Calculated properties

r²SCAN predicts that the (0001) surface of CsSc3Th2Se6 (P-3m1) has a work function of 1.87 eV.
r²SCAN predicts that the NiZr₃ (011) surface (Pnma) (NM calculation) has a work function of 3.28 eV.